Simulation summary

## NiSi(010) (clean surface, Pnma indexing, b = shortest axis), surface Ni atom (bonded to 4 Si, and to C and Al of the adsorbate; 0.4 Å above the adsorbate-free surface's top heavy atom) beside intact adsorbed AlEt3, adsorption density 0.89 nm⁻²
RPBE ΔSCF on r2SCAN+rVV10 geometries results
remark: its lab check passed, but had no case like this; the thin slab distorts; the surface is metastable, as it has a lower form; at best metastable, as a reacted form is lower
Ni 2p3/2 core-level shift with respect to the substrate line: -0.51 eV